Simulation summary

Q: What does r2SCAN+D3(BJ) give for the Br_Se defect in Ta2Se (P4/nmm) (substitution level 1/8)?
A: The density of states N(E) averaged over approximately EF ± 0.4 eV is 0.527 states/eV per atom.

Q: What does PBEsol give for Pt2AgZn (P4/mmm)?
A: The density of states N(E) averaged over approximately EF ± 0.4 eV is 0.373 states/eV per atom.

Q: What does PBE give for TiNiCu (I4mm)?
A: The density of states N(E) averaged over approximately EF ± 0.4 eV is 0.471 states/eV per atom.

Task: estimate the r2SCAN+D3(BJ) result for the Cl_S defect (site 1 of 2) in Pt4S2Se3Te3 (P3m1) (doped with 25% chlorine).
Answer: density of states N(E) averaged over approximately EF ± 0.4 eV 0.340 states/eV per atom

Q: What does PBE give for the neutral O_i defect in epsilon-Ti2N (24-atom host supercell)?
A: The density of states N(E) averaged over approximately EF ± 0.4 eV is 0.529 states/eV per atom.

Task: estimate the r2SCAN result for Pt3Se2Te4 (Cm).
Answer: density of states N(E) averaged over approximately EF ± 0.4 eV 0.280 states/eV per atom

Task: estimate the PBEsol result for As substituting for Ge in GeSi7 (R3) (1 in 4).
Answer: density of states N(E) averaged over approximately EF ± 0.4 eV 0.187 states/eV per atom

Q: What does GFN1-xTB (tight binding) give for Si2CGe (P3m1)?
A: The density of states N(E) averaged over approximately EF ± 0.4 eV is 0.096 states/eV per atom.

Task: estimate the r2SCAN result for the N_C defect (site 2 of 3) in Ti8C5 (R-3m) (substitution level 1/10).
Answer: density of states N(E) averaged over approximately EF ± 0.4 eV 0.451 states/eV per atom

Q: What does PBEsol give for La2Zn6Sn2Ge (Amm2)?
A: The density of states N(E) averaged over approximately EF ± 0.4 eV is 0.213 states/eV per atom and the mixing enthalpy with respect to P-62m La2Zn6Ge3 and P-62m La2Zn6Sn3 is 6.867 meV per atom.

Q: What does PBEsol give for the neutral Pd_Mg defect in CsCl-type MgPd (Pm-3m) (32-atom host supercell)?
A: The density of states N(E) averaged over approximately EF ± 0.4 eV is 0.368 states/eV per atom.

Q: What does optB88-vdW give for a neutral Sr vacancy in Sr2TiNbO6 (Fm-3m) (30-atom cell)?
A: The density of states N(E) averaged over approximately EF ± 0.4 eV is 0.130 states/eV per atom.

Task: estimate the PBEsol result for the Ag_Ir defect (site 2 of 2) in PaIr3 (P4/mmm) (biaxial ε∥ = +2.4% on (001), doping level 1/24).
Answer: density of states N(E) averaged over approximately EF ± 0.4 eV 0.557 states/eV per atom

Task: estimate the GFN1-xTB (tight binding) result for a 2D sheet of NbWS4.
Answer: density of states N(E) averaged over approximately EF ± 0.4 eV 0.572 states/eV per atom

Task: estimate the r2SCAN result for P substituting for C in rock-salt HfC (Fm-3m) (1 in 16).
Answer: density of states N(E) averaged over approximately EF ± 0.4 eV 0.130 states/eV per atom

Task: estimate the PBEsol result for the Ga_Sn defect in SnGe9 (R3m) (substitution level 1/4).
Answer: density of states N(E) averaged over approximately EF ± 0.4 eV 0.088 states/eV per atom

Task: estimate the PBE+D3(BJ) result for WZrS4 (P-6m2).
Answer: density of states N(E) averaged over approximately EF ± 0.4 eV 0.186 states/eV per atom

Task: estimate the PBE result for a neutral Ag vacancy in LiAg2 (P-3m1) (27-atom cell) (remark: doubtful).
Answer: density of states N(E) averaged over approximately EF ± 0.4 eV 0.300 states/eV per atom

Q: What does PBEsol give for the O_N defect (site 2 of 2) in Zr2NbCN2 (Imm2) (substitution level 1/10) (remark: doubtful: it relaxed to a cell whose proportions differ from the given one's by over 8%)?
A: The density of states N(E) averaged over approximately EF ± 0.4 eV is 0.352 states/eV per atom.

Task: estimate the MS2 result for the neutral B_i defect in ZrNb3B8 (P6/mmm) (24-atom host supercell).
Answer: density of states N(E) averaged over approximately EF ± 0.4 eV 0.283 states/eV per atom

Q: What does vdW-DF-C09 give for the Zn_Al defect (next to 8 Al and 4 Nb) in TiNbAl6 (P4/mmm) (substitution level 1/24)?
A: The density of states N(E) averaged over approximately EF ± 0.4 eV is 0.360 states/eV per atom.

Task: estimate the PBEsol result for the neutral Na_Pd defect in NaPd3O4 (Pm-3n) (32-atom host supercell) (remark: doubtful).
Answer: density of states N(E) averaged over approximately EF ± 0.4 eV 0.535 states/eV per atom

Task: estimate the PBE result for SnGe2Si2 (R3m).
Answer: density of states N(E) averaged over approximately EF ± 0.4 eV 0.073 states/eV per atom

Task: estimate the PBE result for Nb substituting for Ti (site 1 of 2) in ScTi3N4 (R-3m) (8.33% Nb).
Answer: density of states N(E) averaged over approximately EF ± 0.4 eV 0.370 states/eV per atom

Task: estimate the PBEsol result for the Bi_Sn defect in A15 Nb3Sn (substitution level 1/8) (remark: doubtful).
Answer: density of states N(E) averaged over approximately EF ± 0.4 eV 1.002 states/eV per atom

Q: What does LDA give for La6In8ICl (I4/m)?
A: The density of states N(E) averaged over approximately EF ± 0.4 eV is 0.442 states/eV per atom.

Task: estimate the r2SCAN result for AlB2-type YB2 (P6/mmm) (with -1% equibiaxial strain applied parallel to (0001)).
Answer: density of states N(E) averaged over approximately EF ± 0.4 eV 0.299 states/eV per atom

Task: estimate the PW91 result for Ge substituting for Ga (4-fold site) in GaVC2 (P3m1) (1 in 8).
Answer: density of states N(E) averaged over approximately EF ± 0.4 eV 0.380 states/eV per atom

Task: estimate the PBEsol result for the In_Ga defect (9-fold site) in Ti5Ga4 (P63/mcm) (substitution level 1/16).
Answer: density of states N(E) averaged over approximately EF ± 0.4 eV 1.012 states/eV per atom

Q: What does PBE give for Co2PtNi (Cmmm)?
A: The density of states N(E) averaged over approximately EF ± 0.4 eV is 1.137 states/eV per atom, the degree of spin polarisation around EF is -67.37 % and the largest local magnetic moment (spin contribution) is 1.772 Bohr magnetons.

Q: What does PBE give for Si4Ge3C (P-43m)?
A: The density of states N(E) averaged over approximately EF ± 0.4 eV is 0.101 states/eV per atom and the mixing enthalpy with respect to F-43m SiC and F-43m SiGe is 268.6 meV per atom.

Q: What does PBEsol give for Cu3InGa2S3Se3 (P31m)?
A: The density of states N(E) averaged over approximately EF ± 0.4 eV is 0.258 states/eV per atom and the mixing enthalpy with respect to P3m1 CuInSSe and P3m1 CuGaSSe is -5.648 meV per atom.